DFT results

formula  system  method  remark  result
a-HfO₂ with a surface OH coverage of 6.7 per nm²  reaction O-H* + HfCp(OMe)3 → O-Hf(C5H5)(OMe)2* + MeOH (HfCp(OMe)3 = (cyclopentadienyl)trimethoxohafnium) at a full inhibitor layer of aniline (bound by aniline + OH* → C6H6N* + H2O; 4.2 per nm²), supercell area of 1.19 nm²  HSE06-D3(BJ)//r²SCAN+rVV10  not checked against measurements; a surface atom is drawn up, over an unknown barrier; an unconfirmed saddle; one patch of a glass that a learned potential made  transition-state energy referenced to the reactants at infinite separation 1.73 eV; ΔE‡ (from the adsorbed state) 2.47 eV; inhibitor-induced shift in transition-state energy (inhibited minus uninhibited surface, each at its best site) 3.66 eV
bare W(110)  reaction HfCp2Me2 → Hf(C5H5)2Me* + Me* (HfCp2Me2 = bis(cyclopentadienyl)dimethylhafnium) at a full inhibitor layer of aniline (bound by aniline → C6H6N* + ½ H2; 2.7 per nm²), less one molecule per cell,, 1.48 nm² cell  r²SCAN+rVV10  not checked against measurements; a lower path may exist  transition-state energy referenced to the reactants at infinite separation -0.06 eV; ΔE‡ (from the adsorbed state) 1.03 eV
a-SiO₂ with a surface OH coverage of 4.1 per nm²  reaction O-H* + Mo(MeCp)(CO)2(NO) → O-Mo(CO)2(NO)* + MeCpH (Mo(MeCp)(CO)2(NO) = dicarbonyl(methylcyclopentadienyl)(nitrosyl)molybdenum) at a full inhibitor layer of (dimethylamino)trimethylsilane (bound by SiMe3(NMe2) + H* → SiC3H9* + C2H7N; 2.8 per nm²), less one molecule per cell,, supercell area of 1.45 nm²  optB88-vdW//r²SCAN+rVV10  not checked against measurements; from a constrained structure, not a true saddle; one patch of a glass that a learned potential made; the slab has a lower form  transition-state energy referenced to the reactants at infinite separation 0.24 eV; ΔE‡ (from the adsorbed state) 1.19 eV; inhibitor-induced shift in transition-state energy (inhibited minus uninhibited surface, each at its best site) -0.19 eV
bare Ru(0001)  dicobalt hexacarbonyl tert-butylacetylene adsorbed on a full inhibitor layer of aniline (bound by aniline → C6H6N* + ½ H2; 1.9 per nm²), less one molecule per cell,, 1.57 nm² cell  transition-state theory on r²SCAN+rVV10  not checked against measurements; with estimated vibrations  Arrhenius activation energy for molecular desorption (250 °C) 7.75 eV; log₁₀ of the Arrhenius prefactor for desorption of the intact molecule, in s⁻¹, at 250 °C 22.6; log10 of the molecular desorption rate constant in s⁻¹ at 150 °C -69.7; log10 of the molecular desorption rate constant in s⁻¹ at 250 °C -52.0; log10 of the molecular desorption rate constant in s⁻¹ at 350 °C -40.0
bare TiN(100)  reaction [C2H3O2]* + Ru(cymene)(chd) → [C2H3O2]Ru(cymene)* + chd (Ru(cymene)(chd) = (1,3-cyclohexadiene)(p-cymene)ruthenium) at a full inhibitor layer of acetic acid (bound by AcOH → C2H3O2* + ½ H2; 5.6 per nm²), less one molecule per cell,, 1.78 nm² cell, gas at 10 Pa  transition-state theory on optB88-vdW//r²SCAN+rVV10  not checked against measurements; a higher saddle may lie on the way; a spectator ligand has slipped on or left its metal; from a constrained structure, not a true saddle; with estimated vibrations  log10 of the net turnover frequency in s⁻¹ at 150 °C, neglecting competing reactions -32.1; log10 of the net turnover frequency in s⁻¹ at 250 °C, neglecting competing reactions -26.4; log10 of the net turnover frequency in s⁻¹ at 350 °C, neglecting competing reactions -22.6
bare Cu(100) surface  reaction MoCl5 → MoCl4* + Cl*, 1.01 nm² supercell, gas pressure 10 Pa  transition-state theory on optB88-vdW//r²SCAN+rVV10  r2SCAN+rVV10 missed its lab check on sticking probabilities; the saddle may be that of another motion  kB T² d ln k/dT for the reaction from the adsorbed state at 250 °C 0.23 eV; base-10 logarithm of the unimolecular rate constant from the adsorbed state in s⁻¹ at 250 °C 10.6; log10 of the reverse rate constant in s⁻¹ at 250 °C 8.0; log10 of the site-normalized forward reaction rate in s⁻¹ at 250 °C, treating the reaction as irreversible 4.1